Computed values

* Ge<sub>4</sub>Te<sub>3</sub>SSe<sub>4</sub>, sheet: DFT (PBEsol) density of electronic states g(E) within roughly 0.4 eV on either side of the Fermi level 0.409 states/eV per atom
* Pt2SSe2Te [P3m1]: rev-vdW-DF2 (remark: doubtful) density of electronic states g(E) within roughly 0.4 eV on either side of the Fermi level 0.278 states/eV per atom
* ordered Zr<sub>0.75</sub>Ti<sub>1.25</sub>N [Amm2], neutral missing N atom (v<sub>N</sub>) (next to 4 Ti and 2 Zr), 24-atom supercell: AM05 density of electronic states g(E) within roughly 0.4 eV on either side of the Fermi level 0.639 states/eV per atom
* Ta<sub>2</sub>VN<sub>3</sub> [P-6], Nb substitutional on Ta (Nb<sub>Ta</sub>) (6-fold site), biaxial ε<sub>∥</sub> = -2.25% on (0001), 8.33% Nb: DFT (PBE) (remark: doubtful) density of electronic states g(E) within roughly 0.4 eV on either side of the Fermi level 0.189 states/eV per atom
* W2AlGaB2 [C2]: DFT (PBEsol) density of electronic states g(E) within roughly 0.4 eV on either side of the Fermi level 0.209 states/eV per atom
* TaNb<sub>2</sub>N<sub>3</sub> [Amm2], S substitutional on N (S<sub>N</sub>) (next to 2 Nb and 4 Ta), 6.67% S-doped: DFT (PBEsol) density of electronic states g(E) within roughly 0.4 eV on either side of the Fermi level 0.097 states/eV per atom
* HfTi<sub>2</sub>Ta<sub>3</sub>N<sub>6</sub> [Pmm2]: DFT (LDA) density of electronic states g(E) within roughly 0.4 eV on either side of the Fermi level 0.420 states/eV per atom
* MnPd2Li [Fm-3m], neutral Li vacancy, 32-atom cell: WC density of electronic states g(E) within roughly 0.4 eV on either side of the Fermi level 0.339 states/eV per atom, spin polarization P close to the Fermi level -5.10 %, maximum local spin moment 3.817 Bohr magnetons
* rocksalt vanadium(IV) carbide [Fm-3m]: DFT (LDA) density of electronic states g(E) within roughly 0.4 eV on either side of the Fermi level 0.537 states/eV per atom
* copper: DFT (PBE) density of electronic states g(E) within roughly 0.4 eV on either side of the Fermi level 0.334 states/eV per atom, ħω_p (directional average) 8.921 eV, (ρλ)_avg over directions 6.769 10⁻¹⁶ Ω m²; vs measured: plasma energy 9.3 eV (bulk, Drude parameter)
* Si<sub>2</sub>CGe [P3m1], Ga substitutional on Si (Ga<sub>Si</sub>) (next to 4 C), 6.25% Ga-doped: GFN1-xTB (tight binding) density of electronic states g(E) within roughly 0.4 eV on either side of the Fermi level 0.087 states/eV per atom
* Zr<sub>4</sub>Co<sub>2</sub>FeNiIn<sub>2</sub> [Amm2]: DFT (r2SCAN) density of electronic states g(E) within roughly 0.4 eV on either side of the Fermi level 0.840 states/eV per atom
* metallic silver, substitutional Cd dopant (Cd<sub>Ag</sub>), 1 of 27 replaced: BLYP (remark: doubtful) density of electronic states g(E) within roughly 0.4 eV on either side of the Fermi level 0.250 states/eV per atom
* In<sub>2</sub>GaAl<sub>3</sub>As<sub>6</sub> [C2/m]: vdW-DF density of electronic states g(E) within roughly 0.4 eV on either side of the Fermi level 0.341 states/eV per atom
* bct Sn [I4/mmm]: DFT (PBE) density of electronic states g(E) within roughly 0.4 eV on either side of the Fermi level 0.550 states/eV per atom, elastic modulus C<sub>11</sub> 58.10 GPa, elastic modulus C<sub>12</sub> 44.36 GPa, elastic modulus C<sub>13</sub> 47.87 GPa, elastic modulus C<sub>33</sub> 39.66 GPa, elastic modulus C<sub>44</sub> 12.38 GPa
* dihafnium sulfide [P6<sub>3</sub>/mmc]: WC (remark: doubtful) density of electronic states g(E) within roughly 0.4 eV on either side of the Fermi level 0.435 states/eV per atom